When a sheet of Bi2Sb2SeS5 is calculated with revPBE+D3(BJ) (remark: doubtful), the electron affinity is 5.2 eV.
We ran DFT-PBEsol on RbTiPBr2 (11-20) (P-6m2, No. 187) (4.2 Å thick film) and found that its electron affinity is 2.9 eV.
We ran HSE06@PBE on a sheet of CdZnCl4 (C2/m) (2 layers) and found that its electron affinity is 3.5 eV.
We ran PBE+D3(BJ) on a sheet of WMoS4 (Cm) (1 layer) and found that its electron affinity is 4.0 eV.
We ran PBE+D3(BJ) on a free-standing 2D crystal of BiSbTe3 (R3m, No. 160) (N = 3 layers) (remark: doubtful) and found that its electron affinity is 4.4 eV.
When Ga2AlAs2Sb (010) (Cm, No. 8) (6.3 Å thick film) is calculated with DFT (LDA), the electron affinity is 4.9 eV.
When a free-standing 2D crystal of PbCdTe2 (R3m, No. 160) (N = 2 layers) is calculated with HSE06@PBE (remark: doubtful), the electron affinity is 4.5 eV.
We ran DFT-PBEsol on the (11-20) surface of α-LiAlO2 (R-3m) (7.0 Å film) and found that its electron affinity is 2.4 eV.